First-principles data

Crystal, Space group, Functional, Size of the spin polarisation at Fermi level [%], Lead of parallel spins over the best other order [meV per magnetic atom]
PdAl31Bi16Sb16, "C2, no. 5", r²SCAN+rVV10, 0.00, -5